Within DFT-r2SCAN, Zn at the Ag position in intermetallic Ag2GaAl4 (R-3m) (substituted fraction x = 1/8) is found to have a density of states within about 0.4 eV of the Fermi level of 0.305 states/eV per atom. Cd at the Cu position in intermetallic Hf6PdCu (C2/m) (substituted fraction x = 1/4) was studied in DFT-PBEsol, where its density of states within about 0.4 eV of the Fermi level equals 0.833 states/eV per atom. Within DFT-r2SCAN, BaLiCuAs2 (barium lithium copper arsenide) (P4/nmm) is found to have a volume of 20.9 Å³/atom. Within r²SCAN+rVV10, Co substituting for Pt (site 2 of 3) in ZrTi4Pt3Si8 (Pm) (1 in 6) is found to have a density of states within about 0.4 eV of the Fermi level of 0.524 states/eV per atom. 2H-WSe2 was studied in HISS, where its calculated widest gap near the Fermi level equals 1.550 eV and its calculated gap between filled and empty levels equals 1.550 eV. In the lab, it shows a band gap of 1.2 eV (layer-type). Within DFT-r2SCAN, the (100) surface of Ru2CoNiAl4 (I4/mmm) (8.3 Å film) is found to have a density of states within about 0.2 eV of the Fermi level of 0.651 states/eV per atom. IrPtGe2Si2 (C2/m) was studied in DFT-r2SCAN, where its density of states within about 0.4 eV of the Fermi level equals 0.224 states/eV per atom. ordered Cs0.75K0.25AcCl4 (R-3m) was studied in DFT-PBEsol, where its energy of mixing from KAcCl4 and CsAcCl4 in the Fd-3m structure equals -1.208 meV/atom. Within DFT-r2SCAN, a Zn2MgS2Te(010) slab (Imm2) (thickness t = 10.2 Å) is found to have a surface energy of 0.46 J/m2. W substituting for V (8-fold site) in V3Mn4Si (R-3m) (1 in 12) was studied in SOGGA, where its density of states within about 0.4 eV of the Fermi level equals 0.628 states/eV per atom, its spin polarisation near the Fermi level equals -21.68 %, its net spin moment of the cell equals 2.876 μB and its largest spin moment on one atom equals 0.443 μB. Within HSE12s, ordered Hf0.5Zr0.5CoNiIn (P-4m2) (remark: doubtful) is found to have an energy of mixing from HfCoNiIn and ZrCoNiIn in the F-43m structure of -34.49 meV/atom. monoclinic NbAlO4 (C2/m) was studied in DD-PBE0, where its calculated widest gap near the Fermi level equals 6.068 eV and its calculated gap between filled and empty levels equals 6.068 eV. Within DFT-r2SCAN, the (001) surface of InSb (P42/mnm) (11.6 Å film) is found to have a surface energy of 0.39 J/m2. Within DFT-r2SCAN, an intermetallic Ca2Mg5Y(100) slab (I4/mmm) (thickness t = 13.3 Å) is found to have a work function of 3.33 eV. The (10-10) surface of Sc3GaO (scandium gallium oxide) (P6_3/mmc) (thickness t = 21.0 Å) was studied in DFT-PBEsol, where its work function equals 3.97 eV. Pt at the Li position (site 3 of 3) in beta-TaLi3O4 (substituted fraction x = 1/12) was studied in r²SCAN+rVV10 (remark: doubtful: it includes the strain energy of another functional's geometry), where its substitution energy equals 6.91 eV. Ru at the Rh position (next to 6 Al and 3 U) in intermetallic URhAl (P-62m) (Ru doping level: 11.1%) was studied in DFT-PBEsol, where its density of states within about 0.4 eV of the Fermi level equals 1.726 states/eV per atom, its spin polarisation near the Fermi level equals 49.62 %, its net spin moment of the cell equals 16.07 μB and its largest spin moment on one atom equals 1.586 μB. Within r²SCAN+D3(BJ), a two-dimensional crystal of WTaS3Se (Cm) (1-layer) is found to have a density of states within about 0.2 eV of the Fermi level of 0.431 states/eV per atom. Within DFT-HSE06, Zn substituting for Ga (site 3 of 4) in InGa4P4As (Cm) (1 in 12) (remark: doubtful: it includes the strain energy of another functional's geometry) is found to have a substitution energy of 1.28 eV. Y3AsS2 (Immm) was studied in DFT (LDA), where its density of states within about 0.4 eV of the Fermi level equals 0.380 states/eV per atom. The (10-10) surface of CrPdP (P-62m) (21.9 Å film) was studied in DFT-PBEsol, where its mean distance to the nearest neighbour equals 2.393 Å, its distance between the film's outermost nuclei equals 20.35 Å and its shortest distance between two atoms equals 2.318 Å. Within MS0, the (100) surface of LiAgSO4 (I-4) (10.1 Å film) is found to have a calculated smallest direct gap of 3.220 eV. Pb at the Si position (site 2 of 2) in ordered Sn0.25Si0.25Ge0.5 (P-4m2) (substituted fraction x = 1/6) was studied in DFT-r2SCAN, where its substitution energy equals 0.42 eV. Within PET-MAD-S 1.6 (machine-learned potential), WSiC2 (R3m) is found to have an elastic constant C44 of 7.98 GPa and a Poisson's ratio (Hill average) of 0.408. Within DFT-HSE06, an In2AsBi(110) slab (I-42d) (thickness t = 9.2 Å) is found to have an electron affinity of 3.79 eV. an intermetallic SrNiCu2Ga4(10-10) slab (R-3m) (thickness t = 4.7 Å) was studied in DFT-HSE06 (remark: doubtful), where its density of states within about 0.2 eV of the Fermi level equals 0.281 states/eV per atom. A two-dimensional crystal of ordered Zr0.75Ti0.25Se2 (R-3m) (1-layer) was studied in rev-vdW-DF2, where its electron affinity equals 5.50 eV. A neutral Be vacancy in BeO (beryllium oxide) (P6_3/m) (36-atom supercell, Be-rich conditions) was studied in DFT-HSE06 (remark: doubtful: it includes the strain energy of another functional's geometry), where its defect formation energy equals 9.84 eV. Co at the Ni position in ZrNiB4 (zirconium nickel boride) (Cmmm) (substituted fraction x = 1/4) was studied in DFT-r2SCAN, where its density of states within about 0.4 eV of the Fermi level equals 0.297 states/eV per atom. La8Bi2As3PTe2 (C2/m) was studied in DFT-HSE06, where its calculated band gap equals 0.00 eV. Within r²SCAN+SOC, IrPtGe (iridium platinum germanide) (F-43m) is found to have a density of states within about 0.4 eV of the Fermi level of 0.347 states/eV per atom. Within DFT-r2SCAN, Ru4Ba4AsP3F4 (I4mm) is found to have a volume of 19.8 Å³/atom.